Task: estimate the WC result for rhombohedral ordered Sn₀.₅Ge₂.₅Pb in R3m.
Answer: atomic volume 28.8 Å^3/atom

Q: What does PET-OMAD-S+D3(BJ) (machine-learned potential) give for trigonal ordered W₀.₅Mo₀.₅S₁.₇₅Se₀.₂₅ in P3m1 (-0.75% biaxial strain in the (0001) plane)?
A: The strain energy per atom is 1.797 meV/atom and the mean in-plane stress σ∥ (positive = tensile) is -2.332 GPa.

Task: estimate the optB88-vdW result for monoclinic HfNb₄ in C2/m.
Answer: calculated VBM–CBM gap 0.00 eV

Q: What does PBEsol give for AgNiSn in P4/nmm?
A: The average DOS within approximately ±0.2 eV of the Fermi level is 0.594 states/eV per atom, the direction-averaged Drude plasma frequency is 5.632 eV, the basal-plane Drude plasma energy ħω_p is 5.961 eV, the intraband plasma energy for polarisation parallel to the c axis is 4.911 eV, the directionally averaged resistivity–mean free path product is 9.596 10⁻¹⁶ Ω m² and the ρ0λ within the basal plane is 8.512 10⁻¹⁶ Ω m².